Simulation summary

CoNi5 [P2/m, monoclinic], (0 0 1) slab, 6.0 Å thick film / PBEsol+SOC / density of states within about 0.2 eV of the Fermi energy: 1.512 states/eV per atom / largest on-site spin moment: 1.772 μ_B / largest absolute orbital contribution to an atom's magnetic moment: 0.062 μ_B
dimagnesium silicide (Mg2Si) [P4/nmm, tetragonal], (1 0 0) slab, 10.3 Å thick film / r2SCAN+rVV10 / density of states within about 0.2 eV of the Fermi energy: 0.286 states/eV per atom
Hf2Ni2Zn3 [C2/m, monoclinic], (1 0 0) slab, 12.3 Å thick film / optPBE-vdW / density of states within about 0.2 eV of the Fermi energy: 0.695 states/eV per atom
TaNiAl2, (110) film, about 8 Å thick (on the ordered crystal's own axes), with Ge for the outermost Al / DFT-r2SCAN (remark: doubtful) / density of states within about 0.2 eV of the Fermi energy: 0.343 states/eV per atom
CuIn [P6/mmm, hexagonal], (10-10) slab, 15.3 Å thick film / DFT-PBEsol (remark: doubtful) / density of states within about 0.2 eV of the Fermi energy: 0.374 states/eV per atom
Sc5AsTe5 [C2/m, monoclinic], (1 0 0) slab, 6.0 Å thick film / DFT (LDA) / density of states within about 0.2 eV of the Fermi energy: 0.769 states/eV per atom
HfTaNb2C4 [R3m, rhombohedral], (11-20) slab, 7.9 Å thick film / TM / density of states within about 0.2 eV of the Fermi energy: 0.353 states/eV per atom
V3Mn [Fm-3m, cubic] / DFT-r2SCAN / density of states within about 0.2 eV of the Fermi energy: 1.023 states/eV per atom / mean Fermi velocity ⟨vF⟩: 4.060 10⁵ m/s